When Hf2W3Mn in R-3m is calculated with SCAN, the formation energy is -0.1 eV/atom. When Cs3TlF4 in R3m (-2% biaxial strain in the (0001) plane) is calculated with evGW0@r2SCAN, the computed band gap is 6.9 eV.